Computed values

We ran r2SCAN+D3(BJ) on C$_{8}$H$_{4}$As$_{2}$ (P2$_{1}$/c, No. 14) and found that its calculated smallest direct gap is 1.693 eV.
When BaLaPSe (R3m, No. 160) (constrained to the SrLaPSe lattice) is calculated with DD-RSH-CAM, the calculated smallest direct gap is 1.530 eV.
When SiGe (Pnnm) is calculated with r2SCANh, the calculated smallest direct gap is 1.303 eV.
We ran PBE0-1/3 on Li$_{4}$CdN$_{2}$ (C2/m, No. 12) ((0001) plane strained biaxially by +2.4%) and found that its calculated smallest direct gap is 3.807 eV and its median energy of optical transitions is 6.598 eV.
We ran DD-r2SCANH on CsPo (Pbam) (+3% biaxial strain in the (001) plane, other dimensions held) and found that its calculated smallest direct gap is 1.728 eV.
When CsNaZnS$_{2}$ (C2/c, No. 15) is calculated with SCAN+rVV10, the calculated smallest direct gap is 2.968 eV.
We ran DFT (r2SCAN) on Cd$_{2}$Zn$_{3}$STe$_{4}$ (R3m, No. 160) (+4.5% shear deformation between [1$\bar{1}$00] and [11$\bar{2}$0]) and found that its calculated smallest direct gap is 0.524 eV.
We ran hybrid DFT (HSE06) on CaGeC2O6 (R-3) (on the lattice of CaSnC2O6) and found that its calculated smallest direct gap is 5.104 eV and its median energy of optical transitions is 8.860 eV.
We ran r2SCAN+D3(BJ) on Ga7AlTe3Se5 (P3m1) (at 4 GPa) and found that its calculated smallest direct gap is 1.087 eV.
When C18H14O2Se2 (P-1) (at 2 GPa) is calculated with BEEF-vdW, the calculated smallest direct gap is 0.975 eV.
When C$_{4}$H$_{4}$O$_{2}$ (P2$_{1}$, No. 4) is calculated with HISS, the calculated smallest direct gap is 5.714 eV.
We ran LC-ωPBE on Mo$_{3}$WSe$_{12}$ (Cm, No. 8) and found that its calculated smallest direct gap is 5.030 eV and its median energy of optical transitions is 7.826 eV.
We ran evGW@r2SCAN on C$_{8}$H$_{10}$N$_{2}$ (P2$_{1}$/c, No. 14) (6 GPa) and found that its calculated smallest direct gap is 9.332 eV.
When MgTeMoO$_{6}$ (P2$_{1}$2$_{1}$2, No. 18) ((001) plane strained biaxially by +2%) is calculated with DD-r2SCANH, the calculated smallest direct gap is 5.009 eV.
We ran DFT-PBEsol on InO (P41212) and found that its calculated smallest direct gap is 2.547 eV.
We ran M05-2X on SrSiF6 (R-3) and found that its calculated smallest direct gap is 13.57 eV.
We ran hybrid DFT (HSE06) on SiS$_{2}$ (C2/c, No. 15) and found that its calculated smallest direct gap is 2.883 eV.
When Sc$_{5}$AlB$_{2}$N$_{8}$ (P3m1, No. 156) (3 GPa) is calculated with r2SCANh, the calculated smallest direct gap is 3.099 eV.
When SrSbS$_{4}$ (P$\bar{1}$, No. 2) ((001) plane strained biaxially by -1.5%) is calculated with DFT (r2SCAN), the calculated smallest direct gap is 1.229 eV.
We ran MS0 on C$_{18}$H$_{12}$ClN$_{3}$O$_{3}$ (P$\bar{1}$, No. 2) and found that its calculated smallest direct gap is 2.314 eV.
When CsLaSTe (R3m) (-2.4% biaxial strain in the (0001) plane) is calculated with hybrid DFT (HSE06), the calculated smallest direct gap is 2.621 eV, the energy relative to the unstrained structure is 9.308 meV atom⁻¹ and the average of the two in-plane principal stresses (tension taken as positive) is -1.673 GPa.
When RbMgBiCl$_{6}$ (P312, No. 149) (1.5 GPa) is calculated with PBEsol+D3(BJ) (remark: doubtful: it relaxed to a cell whose proportions differ from the given one's by over 8%), the calculated smallest direct gap is 3.767 eV.
We ran hybrid DFT (HSE06) on SrAg$_{2}$GeS$_{4}$ (Pmn2$_{1}$, No. 31) ((100) plane strained biaxially by +1.5%) and found that its calculated smallest direct gap is 2.699 eV, its energy relative to the unstrained structure is 0.677 meV atom⁻¹ and its average of the two in-plane principal stresses (tension taken as positive) is 0.363 GPa.
When Cs$_{2}$TlAlCl$_{6}$ (Fm$\bar{3}$m, No. 225) ((111) plane strained biaxially by -0.75%) is calculated with DFT-PBEsol, the calculated smallest direct gap is 3.949 eV.